Q: What does vdW-DF-C09 give for GaBNSb (R3m, no. 160) (constrained to the AlBNSb lattice)?
A: The near-Fermi-level density of states (DOS, window half-width ≈ 0.2 eV) is 0.120 states/eV per atom.

Q: What does PBEsol give for ScCrH2 (Pmmm, no. 47)?
A: The near-Fermi-level density of states (DOS, window half-width ≈ 0.2 eV) is 0.427 states/eV per atom, the mean carrier speed at the Fermi energy is 3.209 10⁵ m/s, the spin polarization near EF is -13.02 % and the largest local spin magnetic moment μ_spin is 1.710 μ_B.

Q: What does LDA give for ZrTi3Si4 (Pmmm) (+2% uniaxial strain along [100], other dimensions held)?
A: The near-Fermi-level density of states (DOS, window half-width ≈ 0.2 eV) is 0.579 states/eV per atom.

Q: What does r²SCAN+rVV10 give for Ni3SnBi (P-6m2, no. 187)?
A: The near-Fermi-level density of states (DOS, window half-width ≈ 0.2 eV) is 0.581 states/eV per atom.

Task: estimate the PBEsol result for Ga2PSb (P3m1, no. 156).
Answer: near-Fermi-level density of states (DOS, window half-width ≈ 0.2 eV) 0.056 states/eV per atom

Task: estimate the PBEsol result for PdNi2 (Immm, no. 71).
Answer: near-Fermi-level density of states (DOS, window half-width ≈ 0.2 eV) 1.706 states/eV per atom, mean carrier speed at the Fermi energy 2.334 10⁵ m/s, spin polarization near EF -81.71 % and largest local spin magnetic moment μ_spin 0.776 μ_B

Q: What does GFN1-xTB (tight binding) give for GeSi4C4Sn (P3m1, no. 156) ((10-10) biaxial strain, ε∥ = +2%, ε⊥ = 0)?
A: The near-Fermi-level density of states (DOS, window half-width ≈ 0.2 eV) is 0.195 states/eV per atom, the energy relative to the unstrained structure is 12.72 meV/atom and the avg. in-plane stress (+ = tension) is 6.689 GPa.

Task: estimate the PBEsol result for MoGeSi (I4mm, no. 107) ((001) biaxial strain, ε∥ = +3%, ε⊥ = 0) (remark: doubtful).
Answer: near-Fermi-level density of states (DOS, window half-width ≈ 0.2 eV) 0.124 states/eV per atom

Task: estimate the rev-vdW-DF2 result for AgCu2Sb (F-43m, no. 216).
Answer: near-Fermi-level density of states (DOS, window half-width ≈ 0.2 eV) 0.341 states/eV per atom and mean carrier speed at the Fermi energy 6.431 10⁵ m/s

Q: What does r2SCAN give for MnRu3 (R-3m, no. 166) (constrained to the MnFe3 lattice)?
A: The near-Fermi-level density of states (DOS, window half-width ≈ 0.2 eV) is 1.233 states/eV per atom, the mean carrier speed at the Fermi energy is 4.011 10⁵ m/s, the spin polarization near EF is 11.18 % and the largest local spin magnetic moment μ_spin is 2.816 μ_B.

Task: estimate the PBE result for Pd5SiSn (R3m, no. 160) (at 12 GPa).
Answer: near-Fermi-level density of states (DOS, window half-width ≈ 0.2 eV) 0.361 states/eV per atom

Q: What does PW91 give for L12 Ni3Mn (Pm-3m, no. 221)?
A: The near-Fermi-level density of states (DOS, window half-width ≈ 0.2 eV) is 1.021 states/eV per atom, the spin polarization near EF is 4.96 % and the largest local spin magnetic moment μ_spin is 3.131 μ_B.
In the lab, it shows an ordered moment of 3.18 μB (for Mn, ordered alloy, average Mn moment).

Task: estimate the PBEsol result for CuS (P6_3mc, no. 186).
Answer: near-Fermi-level density of states (DOS, window half-width ≈ 0.2 eV) 0.745 states/eV per atom, mean carrier speed at the Fermi energy 4.486 10⁵ m/s, Voigt–Reuss–Hill shear modulus 17.84 GPa, Hill-averaged Young's modulus 50.32 GPa, second-order elastic constant C11 103.8 GPa and second-order elastic constant C12 80.60 GPa

Q: What does LDA give for CSi3 (P-4m2, no. 115) (remark: doubtful)?
A: The near-Fermi-level density of states (DOS, window half-width ≈ 0.2 eV) is 0.146 states/eV per atom.

Task: estimate the rev-vdW-DF2 result for MoReSe4 (Cm, no. 8) (constrained to the MoReS4 lattice).
Answer: near-Fermi-level density of states (DOS, window half-width ≈ 0.2 eV) 0.363 states/eV per atom

Task: estimate the PW91 result for α-Ga (-1.6% axial strain in the [010] direction).
Answer: near-Fermi-level density of states (DOS, window half-width ≈ 0.2 eV) 0.220 states/eV per atom

Task: estimate the PBEsol result for TaTiSi4 (Amm2).
Answer: near-Fermi-level density of states (DOS, window half-width ≈ 0.2 eV) 0.439 states/eV per atom

Task: estimate the LDA result for NbWCN (P3m1) (+2.25% biaxial strain in the (0001) plane).
Answer: near-Fermi-level density of states (DOS, window half-width ≈ 0.2 eV) 0.179 states/eV per atom and mean carrier speed at the Fermi energy 3.095 10⁵ m/s

Q: What does SCAN give for AuSn8Sb (C222, no. 21)?
A: The near-Fermi-level density of states (DOS, window half-width ≈ 0.2 eV) is 0.463 states/eV per atom.

Task: estimate the r2SCAN result for CoPt2Cu (P-6m2, no. 187).
Answer: near-Fermi-level density of states (DOS, window half-width ≈ 0.2 eV) 0.854 states/eV per atom, mean carrier speed at the Fermi energy 4.437 10⁵ m/s, spin polarization near EF -56.68 % and largest local spin magnetic moment μ_spin 2.180 μ_B

Q: What does PBE give for LuS (P63/mmc)?
A: The near-Fermi-level density of states (DOS, window half-width ≈ 0.2 eV) is 0.578 states/eV per atom and the mean carrier speed at the Fermi energy is 4.680 10⁵ m/s.

Q: What does PBE give for Zr4AlGe (P-6m2, no. 187) (constrained to the Zr4AlPb lattice)?
A: The near-Fermi-level density of states (DOS, window half-width ≈ 0.2 eV) is 0.842 states/eV per atom.

Q: What does LAK give for FeCo2Ni (P4/mmm, no. 123)?
A: The near-Fermi-level density of states (DOS, window half-width ≈ 0.2 eV) is 0.650 states/eV per atom, the mean carrier speed at the Fermi energy is 3.965 10⁵ m/s, the spin polarization near EF is -61.20 % and the largest local spin magnetic moment μ_spin is 3.047 μ_B.

Task: estimate the PBE result for W6Mo (R-3).
Answer: near-Fermi-level density of states (DOS, window half-width ≈ 0.2 eV) 0.458 states/eV per atom